Simulation summary

Formula, Case, Functional, Remark, Result
"hydroxylated monoclinic ZrO2(-111), with 4.5 bridging OH per nm²", "reaction [C4H9S]* + MoCl5 → Cl* + [C4H9S]MoCl4 at a full inhibitor layer of butanethiol (bound by BuSH + OH* → C4H9S* + H2O; 3.0 per nm²), 1.33 nm² cell", r²SCAN+rVV10, not checked against measurements; in the adsorbed product the ligand only bridges to the surface, "reaction energy with the products still adsorbed, referenced to the separated reactants -2.15 eV"
"OH-terminated α-cristobalite SiO2(101), 4.9 single SiOH/nm²", "reaction O-GaMe2* + O3 → O-GaMe(CH2-OOOH)* (oxidant's insertion; following O-H* + GaMe3 → O-GaMe2* + CH4; the grafted Ga is bonded to one O and one OH of the surface), cell cross-section 1.63 nm² parallel to the surface", ωB97M-V//r²SCAN+rVV10, not checked against measurements, "reaction energy from separated reactants to product -2.29 eV; reaction energy relative to the separated reactants, product at the best site found -2.44 eV"
clean Si(001)-(2×1) with a subsurface Sn atom under the reaction site, "reaction PH3(g) → PH2* + H* (dissociative adsorption) at the two atoms of one dimer (bare Si and bare Si), cell cross-section 2.36 nm² parallel to the surface", HSE06-D3(BJ)//r²SCAN+rVV10, not checked against measurements, reaction energy from separated reactants to product -2.37 eV
"cleavage of hydrogen from surface-bound Ni(CH2CHCH2)2, with Ni(CH2CHCH2)(CH2CHCH) and H both staying adsorbed, on NiSi2(111) terminated by silicon", -, r²SCAN+rVV10//rev-vdW-DF2, this method puts whole depositions too far uphill, ΔrE for separately adsorbed species -0.01 eV
the reaction CH2CHCCH2* + O* → CH2CCHCH* + OH* on Ru(10-15), -, rev-vdW-DF2, not checked against measurements, ΔrE for separately adsorbed species 0.04 eV
dissociation of adsorbed HCOOH into adsorbed COOH and H on CH2CHCH2-precovered Rh(111) (3.0 CH2CHCH2 per nm²), 1.01 nm² of surface per periodic cell, RPBE//rev-vdW-DF2, not checked against measurements, ΔrE for separately adsorbed species -0.61 eV
amorphous Al3O3N, "reaction Al-O + H2O → Al-OH + H-O of one molecule with one Al-O bond, at one 1.74 Å bond picked for a low transition state, with the attacked Al bonded to 3 O and 1 N, and the leaving O to 3 Al at angles of 117° and 126° to the bond", PBE0-D3(BJ) on r²SCAN+rVV10 geometries, the same calculation in r2SCAN+rVV10 missed its lab check on reaction energies; a learned potential made the glass; other bonds change too; the search is unsure in glasses with a metal; the attacked bond doesn't fully break, "ΔE_rxn (vs. free molecule + empty glass, negative = favourable) 0.06 eV"
reaction Ti(NH)I* + H* → Ti(NH)* + HI* on the N/Ti-terminated TiN(100) surface, -, rev-vdW-DF2, this method puts whole depositions too far uphill, ΔrE for separately adsorbed species 2.52 eV
the reaction Al(EtCp)I* → Al(EtCp)* + I* on Al/Ni-terminated NiAl(110), -, rev-vdW-DF2, this method puts whole depositions too far uphill, ΔrE for separately adsorbed species -0.53 eV
the reaction CH3CH2CH2CH* → CH3CH2CH2C* + H* on Si-terminated CoSi2(111), -, rev-vdW-DF2, not checked against measurements, ΔrE for separately adsorbed species 0.67 eV
dissociation of adsorbed CH into adsorbed C and H atoms on the Al/Co-terminated CoAl(110) surface, -, optB88-vdW//rev-vdW-DF2, not checked against measurements, ΔrE for separately adsorbed species 0.08 eV
reaction Ru(chd)(CO)3* → Ru(chd)(CO)2* + CO* on Ru/Si-terminated CsCl-type RuSi(110), "chd: 1,3-cyclohexadiene", optB88-vdW//rev-vdW-DF2, this method puts whole depositions too far uphill, ΔrE for separately adsorbed species -2.24 eV
BPSG with an atomic ratio B:P:Si = 3:2:14 (modeled as Si28B6P4O75), "reaction B-O + HF → B-F + H-O of one molecule with one B-O bond, one site chosen for a low-lying TS, bond length 1.37 Å, attacked B neighbors: 3 O, leaving O neighbors: 1 B + 1 Si, B–O–Si angle: 127°", rev-vdW-DF2 on r²SCAN+rVV10 geometries, the same calculation in r2SCAN+rVV10 missed its lab check on reaction energies; the glass is a bond-switching model, "ΔE_rxn (vs. free molecule + empty glass, negative = favourable) -0.44 eV"
bare (010) face of alpha-phase MoO3, "ligand transfer O* + BF3 → O-BF2* + F*, which hands F to a top Mo atom (originally bonded to 6 O), simulation cell with a 1.29 nm² cross-section parallel to the surface", ωB97M-V//r²SCAN+rVV10, not checked against measurements; a structure isn't fully relaxed; the slab may be too thin, reaction energy relative to the separated reactants 0.66 eV
Cl-terminated Si0.5Ge0.5(100)-(2×1) (one Cl per dimer atom), "reaction AsH3 → AsH2* + H*, cell footprint 1.22 nm²", r²SCAN+rVV10, not checked against measurements; one random arrangement of the alloy, "reaction energy with the products still adsorbed, referenced to the separated reactants 0.23 eV"
the reaction CH3N(CH)CHCN(CH2)CH3* + O* → CH3N(C)CHCN(CH2)CH3* + OH* on Co(0001), -, r²SCAN+rVV10//rev-vdW-DF2, not checked against measurements; its magnetic state may differ from rev-vdW-DF2's, ΔrE for separately adsorbed species -0.09 eV
amorphous Al2O3 with 7.2 OH per nm², "reaction triazole* → triazole at a full inhibitor layer of 1,2,4-triazole (bound by triazole + OH* → C2H2N3* + H2O; 2.7 per nm²), 1.11 nm² cell", HSE06-D3(BJ)//r²SCAN+rVV10, r2SCAN+rVV10 missed its lab check on layers' densities and losses; one patch of a glass that a learned potential made; the slab has a lower form, "ΔE_rxn to the adsorbed products 0.46 eV; ΔEr (gaseous product desorbed) 1.77 eV; byproduct desorption energy, E_des 1.31 eV"
clean β-Si3N4(0001), "reaction Hf(NMe2)4 → Hf(NMe2)3* + NMe2* (dissociative adsorption), cell cross-section 1.50 nm² parallel to the surface", r²SCAN+rVV10, not checked against measurements; other bonds change too, reaction energy from separated reactants to product -6.03 eV
clean W(110) surface, "reaction PC4H11O3* → PC4H10O2* + HO* at a full inhibitor layer of butylphosphonic acid (bound by BuPO3H2 → PC4H10O3* + ½ H2; 5.4 per nm²), cell footprint 1.48 nm²", RPBE//r²SCAN+rVV10, r2SCAN+rVV10 missed its lab check on layers' densities and losses; other bonds change too; the initial surface has a lower form; the products may lie far above their lowest places, ΔE_rxn to the adsorbed products 0.29 eV
reaction CpH* → (Cp)* + H* on Si-terminated PtSi(011) (axes b < a < c), -, r²SCAN+rVV10//rev-vdW-DF2, not checked against measurements, ΔrE for separately adsorbed species 0.27 eV
reaction MoCl4* + Si* → MoCl3* + SiCl* on the Mo(111) surface, -, rev-vdW-DF2, this method puts whole depositions too far uphill, ΔrE for separately adsorbed species -0.81 eV
Si(111) with one Cl on each top Si atom, "etch step (*Si)2SiCl2 → the surface without it + SiCl2(g) (SiCl2 leaving; once the site has reacted with 1 Cl2), simulation cell with a 1.15 nm² cross-section parallel to the surface", r²SCAN+rVV10, this method missed its lab check on desorption; an adsorbed atom starts beneath the surface; includes the strain of a crowded layer, energy change of reaction through to fully separated products 0.47 eV
reaction Ir(C2H4)2(acac)* + H* → Ir(C2H4)2* + Hacac* on Ir(111), "Hacac: acetylacetone (enol), acac: acetylacetonate", rev-vdW-DF2, this method puts whole depositions too far uphill, ΔrE for separately adsorbed species -0.41 eV
the reaction CH3O* → CH3* + O* on Si/Ti-terminated Ti5Si3(0001), -, r²SCAN+rVV10//rev-vdW-DF2, "not checked against measurements; run without spin, with rev-vdW-DF2's change with spin added; the program warned about an electronic state; an adsorbed atom has sunk below the surface", ΔrE for separately adsorbed species -2.89 eV
the reaction CH2CCHCCH2* → CH2CCHCCH* + H* on Ni/Si-terminated NiSi(111), -, RPBE//rev-vdW-DF2, not checked against measurements, ΔrE for separately adsorbed species -0.19 eV
bare Cu(111), "reaction [Cl]* + Ru(EtCp)2 → EtCp* + [Cl]Ru(EtCp) (Ru(EtCp)2 = bis(ethylcyclopentadienyl)ruthenium) at a full inhibitor layer of trichloro(propyl)silane (bound by Si(nPr)Cl3 → SiC3H7Cl2* + Cl*; 2.0 per nm²), 1.48 nm² cell", rev-vdW-DF2//r²SCAN+rVV10, not checked against measurements, "ΔE, separated reactants → separated products 2.66 eV"
surface reaction Si3H8* + I* → SiH3SiH2SiH2* + HI* on the Si-terminated (112) surface of tetragonal MoSi2, -, r²SCAN+rVV10//rev-vdW-DF2, not checked against measurements, ΔrE for separately adsorbed species 0.65 eV
"cleavage of hydrogen from surface-bound SiHBr, with SiBr and H both staying adsorbed, on Mo3Si(110) terminated by silicon", -, optB88-vdW//rev-vdW-DF2, not checked against measurements, ΔrE for separately adsorbed species 0.25 eV
reaction TaNBr* → TaN* + Br* on N-terminated ε-TaN(10-11), -, r²SCAN+rVV10//rev-vdW-DF2, this method puts whole depositions too far uphill, ΔrE for separately adsorbed species 0.09 eV
reaction Al(N(CH3)2)(EtCp)* → Al(EtCp)* + N(CH3)2* on Al-terminated RuAl(100), -, RPBE//rev-vdW-DF2, this method puts whole depositions too far uphill, ΔrE for separately adsorbed species 0.57 eV
amorphous TiO2 surface bearing 4.1 OH groups per nm², "reaction O-H* + HfCl4 → O-HfCl3* + HCl at a full inhibitor layer of butylphosphonic acid (bound by BuPO3H2 + OH* → PC4H10O3* + H2O; 3.4 per nm²), less one molecule per cell,, cell footprint 1.46 nm²", optB88-vdW//r²SCAN+rVV10, not checked against measurements; one patch of a glass that a learned potential made; the reference layer relaxed to a lower form, "ΔE, separated reactants → separated products 1.05 eV"
surface reaction Al(CH3)Br* → Al(CH3)* + Br* on the Al-terminated γ-TiAl(110) surface, -, optB88-vdW//rev-vdW-DF2, this method puts whole depositions too far uphill, ΔrE for separately adsorbed species 0.07 eV